Task: estimate the r²SCAN+rVV10 result for WMoTeSeS2 (P3m1).
Answer: mean Bader basin volume (W) 13.8 Å³, mean Bader basin volume (Mo) 14.0 Å³, mean Bader basin volume (Te) 27.0 Å³, mean Bader basin volume (Se) 23.6 Å³ and mean Bader basin volume (S) 22.1 Å³

Task: estimate the DFT-r2SCAN result for A15 Ta3Au (Pm-3n).
Answer: mean Bader basin volume (Ta) 16.2 Å³ and mean Bader basin volume (Au) 22.1 Å³

Q: What does DFT-r2SCAN give for Eu(SeO3)Cl (Pnma)?
A: The mean Bader basin volume (Eu) is 15.6 Å³, the mean Bader basin volume (Se) is 16.6 Å³, the mean Bader basin volume (Cl) is 34.6 Å³ and the mean Bader basin volume (O) is 16.5 Å³.

Task: estimate the DFT-r2SCAN result for Fe2Co (I4/mmm).
Answer: mean Bader basin volume (Fe) 11.3 Å³ and mean Bader basin volume (Co) 11.9 Å³

Task: estimate the r²SCAN+U+rVV10 result for Cr(NH3)4ICl2 (C2/m).
Answer: mean Bader basin volume (Cr) 8.6 Å³, mean Bader basin volume (N) 14.3 Å³, mean Bader basin volume (H) 3.8 Å³, mean Bader basin volume (I) 53.6 Å³ and mean Bader basin volume (Cl) 32.2 Å³

Q: What does DFT-r2SCAN give for 12442-type KCa2Fe4As4F2?
A: The mean Bader basin volume (K) is 20.9 Å³, the mean Bader basin volume (Ca) is 12.4 Å³, the mean Bader basin volume (Fe) is 13.1 Å³, the mean Bader basin volume (As) is 28.6 Å³ and the mean Bader basin volume (F) is 13.2 Å³.

Task: estimate the DFT-r2SCAN result for CaPd2Ge2 (I4/mmm).
Answer: mean Bader basin volume (Ca) 13.9 Å³, mean Bader basin volume (Pd) 20.5 Å³ and mean Bader basin volume (Ge) 19.4 Å³

Q: What does r²SCAN+rVV10 give for In4PbBi3 (I4/mcm)?
A: The mean Bader basin volume (In) is 26.4 Å³, the mean Bader basin volume (Pb) is 27.4 Å³ and the mean Bader basin volume (Bi) is 33.2 Å³.

Task: estimate the DFT-r2SCAN result for La2Pd4Ga3Sb (P-4m2).
Answer: mean Bader basin volume (La) 22.4 Å³, mean Bader basin volume (Pd) 21.8 Å³, mean Bader basin volume (Ga) 16.4 Å³ and mean Bader basin volume (Sb) 23.2 Å³

Q: What does DFT-r2SCAN give for LaScPd2 (R-3m)?
A: The mean Bader basin volume (La) is 23.0 Å³, the mean Bader basin volume (Sc) is 12.6 Å³ and the mean Bader basin volume (Pd) is 27.4 Å³.

Task: estimate the r²SCAN+U result for SrMn(SeO4)2 (R-3).
Answer: mean Bader basin volume (Sr) 17.7 Å³, mean Bader basin volume (Mn) 10.0 Å³, mean Bader basin volume (Se) 8.1 Å³ and mean Bader basin volume (O) 14.4 Å³

Q: What does DFT-r2SCAN give for Cu8Au4Ga (Pmm2)?
A: The mean Bader basin volume (Cu) is 11.7 Å³, the mean Bader basin volume (Au) is 19.1 Å³ and the mean Bader basin volume (Ga) is 13.7 Å³.

Task: estimate the DFT-r2SCAN result for La2Ni4CuB4 (C2/m).
Answer: mean Bader basin volume (La) 20.0 Å³, mean Bader basin volume (Ni) 12.6 Å³, mean Bader basin volume (Cu) 15.0 Å³ and mean Bader basin volume (B) 9.0 Å³

Q: What does r²SCAN+rVV10 give for LaMgInBi3 (P21/m)?
A: The mean Bader basin volume (La) is 25.3 Å³, the mean Bader basin volume (Mg) is 8.2 Å³, the mean Bader basin volume (In) is 26.5 Å³ and the mean Bader basin volume (Bi) is 42.0 Å³.

Task: estimate the r²SCAN+rVV10 result for Y2RhTe (R3m).
Answer: mean Bader basin volume (Y) 16.4 Å³, mean Bader basin volume (Rh) 32.5 Å³ and mean Bader basin volume (Te) 39.6 Å³

Task: estimate the r²SCAN+rVV10 result for C16H10BrNO4 (P-1).
Answer: mean Bader basin volume (C) 10.1 Å³, mean Bader basin volume (H) 6.0 Å³, mean Bader basin volume (O) 16.4 Å³, mean Bader basin volume (N) 7.3 Å³ and mean Bader basin volume (Br) 35.1 Å³

Task: estimate the DFT-r2SCAN result for CaBe13 (Fm-3c).
Answer: mean Bader basin volume (Ca) 12.4 Å³ and mean Bader basin volume (Be) 9.4 Å³

Task: estimate the DFT-r2SCAN result for BaAgZnF6 (C2).
Answer: mean Bader basin volume (Ag) 15.7 Å³, mean Bader basin volume (Ba) 26.6 Å³, mean Bader basin volume (Zn) 8.6 Å³ and mean Bader basin volume (F) 16.2 Å³

Task: estimate the DFT-r2SCAN result for LaIrPdP2 (P4/nmm).
Answer: mean Bader basin volume (La) 19.7 Å³, mean Bader basin volume (Ir) 18.7 Å³, mean Bader basin volume (Pd) 17.6 Å³ and mean Bader basin volume (P) 15.9 Å³

Q: What does DFT-r2SCAN give for Ni2CoSe4 (Imma)?
A: The mean Bader basin volume (Ni) is 12.2 Å³, the mean Bader basin volume (Co) is 10.1 Å³ and the mean Bader basin volume (Se) is 21.4 Å³.

Task: estimate the r²SCAN+rVV10 result for Cs2KInSb2 (Ibam).
Answer: mean Bader basin volume (Cs) 44.3 Å³, mean Bader basin volume (K) 22.6 Å³, mean Bader basin volume (In) 25.9 Å³ and mean Bader basin volume (Sb) 55.8 Å³

Task: estimate the DFT-r2SCAN result for La3Mg2Ge4 (C2/m).
Answer: mean Bader basin volume (La) 24.6 Å³, mean Bader basin volume (Mg) 6.9 Å³ and mean Bader basin volume (Ge) 33.4 Å³

Task: estimate the DFT-r2SCAN result for MgMoRh2 (P4/mmm).
Answer: mean Bader basin volume (Mg) 5.2 Å³, mean Bader basin volume (Mo) 13.3 Å³ and mean Bader basin volume (Rh) 20.1 Å³

Task: estimate the r²SCAN+rVV10 result for Tl2BaCaI6 (R3).
Answer: mean Bader basin volume (Tl) 34.7 Å³, mean Bader basin volume (Ba) 29.6 Å³, mean Bader basin volume (Ca) 14.8 Å³ and mean Bader basin volume (I) 55.8 Å³